Simulation summary

We ran DFT (PBE) on trigonal ZrSeS (P3m1) and found that its E_f is -1.46 eV per atom.